At the PET-OMat-S (machine-learned potential) level, La4AgS7 (space group C2/m) (+2.4% biaxial strain in the (010) plane) shows an energy relative to the unstrained cell of 7.898 meV/atom and a mean in-plane stress, positive in tension of 2.003 GPa.

At the MACE-MPA-0 (machine-learned potential) level, hexagonal CePt2Zn3 (space group P6/mmm) ((0001)-plane biaxial strain: -3%, cell clamped out of plane) shows an energy relative to the unstrained cell of 26.26 meV/atom and a mean in-plane stress, positive in tension of -8.697 GPa.

According to DFT (r2SCAN), monoclinic distrontium stannate (Sr2SnO4) (space group P2_1/c) (+1.6% [010] uniaxial strain, lateral dimensions fixed) has an energy relative to the unstrained cell of 1.841 meV/atom and a uniaxial stress, positive in tension of 2.495 GPa.

According to DFT (LDA), monoclinic Ga4AlSb5 (space group Cm) (under biaxial strain of +1.6% in the (11-20) plane) has an energy relative to the unstrained cell of 5.298 meV/atom and a mean in-plane stress, positive in tension of 1.842 GPa.

At the SevenNet-0+D3(BJ) (machine-learned potential) level, cubic Pb2AlNbO6 (space group Fm-3m) (+2.4% [110] uniaxial strain, lateral dimensions fixed) shows an energy relative to the unstrained cell of 6.031 meV/atom and a uniaxial stress, positive in tension of 6.406 GPa.

According to PET-OMat-S (machine-learned potential), NiWO4 (space group P2/c) (+4.5% uniaxial strain along [010]) has an energy relative to the unstrained cell of 11.47 meV/atom and a uniaxial stress, positive in tension of 7.217 GPa.

At the PET-OMat-S (machine-learned potential) level, rhombohedral Cr2Hf2C3 (space group R3m) ((10-10)-plane biaxial strain: +2%, cell clamped out of plane) shows an energy relative to the unstrained cell of 12.51 meV/atom and a mean in-plane stress, positive in tension of 7.981 GPa.

According to Stillinger-Weber (force field), cubic Hg4STe3 (space group P-43m) (under biaxial strain of -0.75% in the (001) plane) has an energy relative to the unstrained cell of 0.595 meV/atom and a mean in-plane stress, positive in tension of -0.406 GPa.

According to DFT-PBEsol, triclinic CoRh3Bi4P4 (space group P1) ((100)-plane biaxial strain: -3%, cell clamped out of plane) has an energy relative to the unstrained cell of 34.23 meV/atom and a mean in-plane stress, positive in tension of -10.31 GPa.

According to DFT-PBEsol, antiperovskite Ti3AlN (uniaxial [001] strain of +1.2%) (remark: doubtful) has an energy relative to the unstrained cell of 0.036 meV/atom.

According to DFT (r2SCAN), monoclinic Hg3BiI3 (space group Pm) (uniaxial [010] strain of -4.5%) has an energy relative to the unstrained cell of 4.187 meV/atom and a uniaxial stress, positive in tension of -0.719 GPa.

According to vdW-DF-cx, chalcopyrite-type CuPN2 ((100)-plane biaxial strain: +1.6%, cell clamped out of plane) has an energy relative to the unstrained cell of 7.221 meV/atom and a mean in-plane stress, positive in tension of 7.236 GPa.